When an added nitrogen atom in amorphous Ta$_2$N (in one cell, at the highest saddle of the easiest endless path, with nearby atoms Ta 1.99, Ta 2.13, Ta 2.17 Å away, without zero-point energy) is calculated with DFT (r2SCAN) (remark: not checked against measurements; exchange with the host's own atoms wasn't searched, and may be easier; for H in metallic glasses such barriers are mostly above the measured ones; a learned potential made the glass), the overall activation barrier per atom for permeation from N$_2$ in the gas phase is 0.04 eV and the diffusion activation energy E$_D$ is 2.40 eV. We ran r2SCAN+rVV10 on dichlorobis(cyclopentadienyl)hafnium adsorbed on Si(100)-(2×1), with one H on each dimer atom (1.18 nm² cell) (remark: not checked against measurements) and found that its molecular ΔE$_{ads}$ (negative for binding) is -0.55 eV. When one Rh atom on free-standing monolayer 1H-NbS2 with one S vacancy in the upper face is calculated with r2SCAN+rVV10 on rev-vdW-DF2 geometries (remark: this method missed its lab check; noisy, as this method makes the sheet falsely magnetic), the binding energy at the most stable site, relative to the free atom (positive = bound) is 5.08 eV, the E$_{TS}$ − E$_{free}$ atom for penetration through the sheet is -3.26 eV, the energy at the global minimum site vs. adatom on the pristine sheet is -0.96 eV and the E$_{TS}$ for penetration vs. adatom on the pristine sheet is 0.86 eV. When V$_\text{Si}$-H$_\text{i}$ in α-quartz silica (charge +1, C1 symmetry, local vibrational mode: the highest of 3 found about its light atoms, mainly a stretch of O-H) is calculated with DFT (r2SCAN) (remark: further local modes may be missing; may depend on the cell's size and k-points), the fraction of the mode's kinetic energy localized on the defect's H atom is 0.94, the fractional contribution to the kinetic energy of the mode from one oxygen atom located 0.96 Å from the defect hydrogen is 0.06 and the angle of the mode eigenvector to the crystallographic c axis at the defect's hydrogen atom is 27 °. When gaseous Si(tBu)Cl2⁺ (singlet, cation of: (tert-butyl)dichlorosilicon) is calculated with ωB97X-D3(BJ), the distance from central Si to ligand C is 1.847 angstrom, the distance from central Si to ligand Cl is 1.964 angstrom, the angle subtended at Si by C and Cl is 122 ° and the bond angle ∠(Cl–Si–Cl) is 115 °. When an O atom (bonded to 3 Ga; 3.08 Å from the defect) at an O vacancy (charge +2; the missing O was bonded to 3 Ga; nearest metals Ga at 2.1 Å, Ga at 2.6 Å, Ga at 2.7 Å, Ga at 3.1 Å and Ga at 3.4 Å) in non-crystalline In-Ga oxide of metal composition In:Ga = 1:5 is calculated with DFT (r2SCAN) (remark: not checked against measurements; a learned potential made the glass; includes a lasting rearrangement of the glass; without the cell's charged background, about 0.2 eV higher per unit of positive charge; with the core hole its sign may differ), the initial-state O 1s binding energy relative to the average for oxygen in the defect-free film is -0.15 eV and the ΔE$_B$(O 1s, initial state) with respect to the same site in the defect-free cell is -0.14 eV. We ran ωB97M-V//ωB97X-D3(BJ) on the gas-phase dissociation TiF4(CO)⁺ (in loosely held pieces) → TiF3(CO)⁺ + F (remark: not checked against measurements; DFT may falsely share the charge between the ion's pieces) and found that its ΔE$_{diss}$(0 K) is 1.33 eV. We ran binary-encounter-Bethe (BEB) theory on Hartree-Fock orbitals with an ωB97M-V threshold on gaseous HfI(NMe2)3 (name: tris(dimethylamido)iodohafnium) (remark: not checked against measurements; Hartree-Fock's electronic state may differ from DFT's) and found that its total ionisation cross section σ$_{ion}$ for 10 eV electrons is 0.969 Å², its total ionisation cross section σ$_{ion}$ for 12 eV electrons is 2.94 Å², its total ionisation cross section σ$_{ion}$ for 15 eV electrons is 6.32 Å², its total ionisation cross section σ$_{ion}$ for 20 eV electrons is 13.1 Å², its total ionisation cross section σ$_{ion}$ for 30 eV electrons is 23.0 Å² and its total ionisation cross section σ$_{ion}$ for 50 eV electrons is 30.9 Å². We ran DFT (r2SCAN) on an O atom (bonded to 2 In and 1 Ga; to 2 In, 1 Ga and 1 Zn without the defect; 2.82 Å from the defect) at an O vacancy (charge +2; the missing O was bonded to 2 In, 1 Ga and 1 Zn; nearest metals Ga at 2.3 Å, In at 2.3 Å, In at 2.5 Å, Zn at 2.7 Å and In at 3.6 Å) in amorphous phase of In-Ga-Zn-O with 4:1:1 cation stoichiometry (remark: not checked against measurements; a learned potential made the glass; includes a lasting rearrangement of the glass; without the cell's charged background, about 0.2 eV higher per unit of positive charge; with the core hole its sign may differ) and found that its initial-state O 1s binding energy relative to the average for oxygen in the defect-free film is 0.22 eV and its ΔE$_B$(O 1s, initial state) with respect to the same site in the defect-free cell is -0.05 eV. We ran r2SCAN+rVV10//rev-vdW-DF2 on BCl$_3$* → BCl$_2$* + Cl* on Mo(321) precovered with 23.4 B/nm² (1.11 nm² cell) (remark: the same calculation in rev-vdW-DF2 missed its lab check on clean surfaces' barriers; the surface itself rearranges; the layer rearranges into a lower form than its reference; the layer has a lower arrangement that the search missed; the saddle has no imaginary mode on a rigid slab; counts from the reactant's rearranged layer) and found that its E$_a$ of the reverse step, with the products adsorbed apart as the reference is 0.26 eV. When a Ga atom (bonded to 4 O; 3.55 Å from the defect) at an O vacancy (charge 0; the missing O was bonded to 2 In and 1 Ga; nearest metals Ga at 1.6 Å, In at 1.7 Å, In at 2.5 Å, In at 3.5 Å and In at 3.5 Å) in InGaZnO$_4$ quenched into the amorphous state at 270 K ps⁻¹ is calculated with LAK on r2SCAN geometries (remark: such values missed their lab check; a learned potential made the glass), the C_Q (e²qQ/h) of ⁷¹Ga is 18.3 MHz. We ran rev-vdW-DF2 on the phase change Nb$_4$F$_{20}$ (solid) → Nb$_4$F$_{20}$ (gas) (molecular crystal, space group C2/m, 1 formula unit per primitive cell) (remark: this method missed its lab check on differences between like compounds; probably too high, as the crystal has no thermal expansion or disorder) and found that its ΔS$_{subl}$ (T = 298 K, P = 1 bar) is 292 J/(mol K). When an F atom (in HF, which has no bond to the surface; bonded to H; donating an H bond to F) of reacted XeF2 (split into Xe (with no bond to the surface), HF (with H from the slab, with no bond to the surface) and F (on Si)) on 4H-SiC(0001), with one H on each top Si atom (coverage 1.02 per nm²) is calculated with r2SCAN+rVV10 (remark: other products may be lower), the bond distance R(F–H) is 0.93 angstrom, the length of the hydrogen bond donated to fluorine, measured between H and the acceptor is 1.79 angstrom and the vertical offset Δz from the highest non-H atom of the pre-adsorption surface is 3.6 angstrom. We ran DFT (r2SCAN) on a Zn atom (bonded to 4 O; to 5 O without the defect; 2.12 Å from the defect) at an O vacancy (charge 0; the missing O was bonded to 4 Zn; nearest metals Zn at 1.7 Å, Zn at 1.8 Å, Zn at 2.0 Å, Zn at 2.1 Å and Zn at 2.8 Å) in amorphous phase of In-Ga-Zn-O with 1:1:4 cation stoichiometry (remark: not checked against measurements; a learned potential made the glass; with the core hole its sign may differ) and found that its initial-state Zn 1s binding energy relative to the average for zinc in the defect-free film is 0.62 eV and its ΔE$_B$(Zn 1s, initial state) with respect to the same site in the defect-free cell is 0.60 eV. We ran DFT (PBEsol) on a single Co adatom at an A step (with a square microfacet) of Al(111) (remark: the adatom is metastable, as it's lower once it enters or rearranges the surface) and found that its E$_{step}$ − E$_{terrace}$ (adatom at the lower step edge) is -1.523 eV. When Fe interstitial inside the layer of free-standing monolayer 2H-WSe$_2$ is calculated with r2SCAN+rVV10 + spin-orbit coupling (remark: the same atoms are lower as another defect; such values missed their lab check), the trap level E$_t$ − E$_v$ (0/-) is 1.09 eV, the trap depth E$_c$ − E$_t$ (0/-) is 0.32 eV and the (0/-1) charge transition level relative to the vacuum level is -4.00 eV. When vanadium incorporated on the germanium sublattice in cristobalite-like germanium diselenide (space group #122) is calculated with r2SCAN+rVV10, the shortest V–Se bond length, q = -3 is 2.42 angstrom and the V displacement from the ideal lattice site, charge state -3 is 0.52 angstrom. We ran hybrid DFT (HSE06) on Si$_\text{Hf}$-N$_\text{i}$ in monoclinic hafnium oxide (space group #14) (charge 0, spin 1/2, about C1 symmetry, nucleus: Hf with 7 O at 2.03 to 2.36 Å and 1 N at 2.77 Å, 2.77 Å from the atom with the most spin) (remark: this charge is never the stable one) and found that its spin density integrated over the atom's Voronoi cell is 0.013 electrons, its s contribution to the site's PAW-sphere spin magnetisation is 0.001 electrons, its PAW-sphere p spin population of the atom is 0.001 electrons and its d-orbital spin population in the atom's PAW sphere is 0.011 electrons. We ran RPBE-D3(0) on r2SCAN+rVV10 geometries on a single HF molecule on freestanding graphene with a pore formed by removing one six-carbon ring and capping each of the 6 edge atoms with one H (remark: r2SCAN+rVV10 missed its lab check on the few such cases measured; partly strain, at r2SCAN+rVV10's lattice constant) and found that its ΔE$_{TS}$ for permeation (vs. free gas) is 0.71 eV and its energy barrier E$_b$ for crossing the membrane from the physisorption well is 0.94 eV. When a Ga atom (bonded to 4 O; 3.94 Å from the defect) at interstitial H (charge -1; as H on metal; nearest metals Zn at 1.7 Å, Ga at 1.7 Å, Zn at 3.1 Å, Ga at 3.2 Å and Zn at 3.2 Å) in non-crystalline Ga-Zn oxide of metal composition Ga:Zn = 5:1 is calculated with DFT (r2SCAN) (remark: not checked against measurements; a learned potential made the glass; usually not the lowest form at this charge; includes a lasting rearrangement of the glass; without the cell's charged background, about 0.2 eV higher per unit of positive charge; with the core hole its sign may differ), the initial-state Ga 1s binding energy relative to the average for gallium in the defect-free film is -0.27 eV and the ΔE$_B$(Ga 1s, initial state) with respect to the same site in the defect-free cell is -0.29 eV. When cleavage of hydrogen from surface-bound SiH$_2$F, with SiHF and H both staying adsorbed, on CoSi$_2$(111) terminated by silicon is calculated with r2SCAN+rVV10//rev-vdW-DF2 (remark: the same calculation in rev-vdW-DF2 missed its lab check), the activation barrier relative to the adsorbed reactant is 0.04 eV. When a Ga atom (with a share of the trapped electrons; neighbours O at 1.86, 1.90 and 1.92 Å; nearest metal In at 2.59 Å; 2.45 Å from the defect) at interstitial H (charge -1; as a hydroxyl; nearest metals Zn at 2.3 Å, Ga at 2.5 Å, Ga at 2.5 Å, Zn at 2.6 Å and Zn at 2.8 Å) in amorphous In-Ga-Zn oxide (In:Ga:Zn = 2:1:2) is calculated with LAK ΔSCF on r2SCAN geometries (remark: not checked against measurements; a learned potential made the glass; metals trap two of the electrons, and in HSE06 such forms are almost never as stable as charge +1; without the cell's charged background, about 0.2 eV higher per unit of positive charge), the Ga 2p core-level binding energy shift relative to the Ga average in the defect-free film is -0.25 eV. We ran r2SCAN+rVV10//rev-vdW-DF2 on the reaction CH2NH2* → CH2NH* + H* on Co/Si-terminated CoSi(100) (remark: the same calculation in rev-vdW-DF2 missed its lab check; the slab's lower magnetic state isn't used) and found that its activation barrier relative to the adsorbed reactant is 1.44 eV. When a C atom (bonded to 2 H, O and C; one of 4 alike) of gaseous tetraethoxysilane (Si(OEt)4) (isolated molecule) is calculated with PBEsol ΔSCF on r2SCAN+rVV10 geometries, the vacuum-referenced C 1s core-level binding energy calibrated against one experimental peak is 291.99 eV and the C 1s CLS relative to C coordinated to 4 H in an isolated CH$_4$ molecule is 1.15 eV.